| Formula | Space group | System | Method | Result |
|---|---|---|---|---|
| Fe6Co2PdNi3 | No. 10 | - | HSE | density of electronic states g(E) within roughly 0.4 eV on either side of the Fermi level 0.391 states/eV per atom; near-E_F spin polarization -49.50 %; maximum spin magnetic moment on a single atom 3.291 Bohr magnetons |
| Hf6VBi2 | P31m | - | HSE12s | density of electronic states g(E) within roughly 0.4 eV on either side of the Fermi level 0.614 states/eV per atom |
| 1T-NbSe2 | No. 164 | Sb_{Nb} center, 1 in 9 | optB88-vdW | density of electronic states g(E) within roughly 0.4 eV on either side of the Fermi level 0.504 states/eV per atom |
| Mo3Pd13 | Amm2 | - | MS1 | density of electronic states g(E) within roughly 0.4 eV on either side of the Fermi level 0.885 states/eV per atom |
| MgLa2Zn4In3 | No. 21 | Ge_{In} center (4-fold site), 1 in 9 | SG4 | density of electronic states g(E) within roughly 0.4 eV on either side of the Fermi level 0.377 states/eV per atom |
| Ba2Ru3O10 | P-1 | - | r²SCAN | density of electronic states g(E) within roughly 0.4 eV on either side of the Fermi level 0.569 states/eV per atom |
| Zr5NiSb3 | P63/mcm | Sc substituting for Zr (8-fold site), 1 in 20 | r²SCAN+SOC | density of electronic states g(E) within roughly 0.4 eV on either side of the Fermi level 0.631 states/eV per atom |
| Sr3CaAg4 | No. 123 | - | r²SCAN+SOC | density of electronic states g(E) within roughly 0.4 eV on either side of the Fermi level 0.678 states/eV per atom |
| Ti3WCu2 | No. 123 | Pd_{Cu} center, 25% Pd | r²SCAN | density of electronic states g(E) within roughly 0.4 eV on either side of the Fermi level 1.035 states/eV per atom |
| ZrPtAl | No. 190 | Au_{Pt} center (next to 6 Al and 3 Zr), 1 in 12 | LDA | density of electronic states g(E) within roughly 0.4 eV on either side of the Fermi level 0.476 states/eV per atom |
| AlB2-type TaB2 | No. 191 | Ce_{Ta} center, 12.5% Ce | r²SCAN+SOC | density of electronic states g(E) within roughly 0.4 eV on either side of the Fermi level 0.355 states/eV per atom |
| Y6GaSb2 | No. 157 | neutral Ga_{Sb} center, 27-atom cell | optB86b-vdW | density of electronic states g(E) within roughly 0.4 eV on either side of the Fermi level 1.359 states/eV per atom |
| Cu3SiTe4 | No. 121 | Li_{Cu} center (site 2 of 2), 1 in 12 | LDA | density of electronic states g(E) within roughly 0.4 eV on either side of the Fermi level 0.451 states/eV per atom |
| L10 VIr | P4/mmm | Ru substituting for V, 1 in 16 | optB88-vdW | density of electronic states g(E) within roughly 0.4 eV on either side of the Fermi level 1.022 states/eV per atom |
| Zr5ZnSb3 | No. 193 | neutral Zr_{Zn} center, 36-atom cell | rMS-RPBEl | density of electronic states g(E) within roughly 0.4 eV on either side of the Fermi level 0.599 states/eV per atom |
| VW5Mo6 | No. 71 | - | HISS | density of electronic states g(E) within roughly 0.4 eV on either side of the Fermi level 0.335 states/eV per atom |
| Ba5GaSi2 | No. 69 | La_{Ba} center (13-fold site), 1 in 20 | r²SCAN | density of electronic states g(E) within roughly 0.4 eV on either side of the Fermi level 0.786 states/eV per atom |
| A15 Nb3Ir | - | - | GGA-PBEsol | density of electronic states g(E) within roughly 0.4 eV on either side of the Fermi level 0.762 states/eV per atom |
| SrPt5Sb | No. 2 | neutral Sb_{Pt} center (site 2 of 5), 42-atom cell | GGA-PBEsol | density of electronic states g(E) within roughly 0.4 eV on either side of the Fermi level 0.591 states/eV per atom |
| Ti3NiS6 | No. 163 | Co_{Ni} center, 1 in 4 | r²SCAN+rVV10 | density of electronic states g(E) within roughly 0.4 eV on either side of the Fermi level 0.448 states/eV per atom |
| WZrSe3Te | No. 164 | - | r²SCAN+rVV10 | density of electronic states g(E) within roughly 0.4 eV on either side of the Fermi level 0.235 states/eV per atom |
| Zr3V2C5 | No. 166 | neutral v_{Zr} center (site 1 of 2), 40-atom cell | HSE | density of electronic states g(E) within roughly 0.4 eV on either side of the Fermi level 0.273 states/eV per atom |
| TiPt3Se8 | No. 164 | neutral V_{Pt} center (site 2 of 2), 36-atom cell | HSE06+D3(BJ) | density of electronic states g(E) within roughly 0.4 eV on either side of the Fermi level 0.142 states/eV per atom |
| Fe5B2Si | I4/mcm | Mn substituting for Si, 1 in 4 | HSE | density of electronic states g(E) within roughly 0.4 eV on either side of the Fermi level 0.267 states/eV per atom; near-E_F spin polarization -21.17 %; total magnetization of the cell 56.55 Bohr magnetons; maximum spin magnetic moment on a single atom 3.710 Bohr magnetons |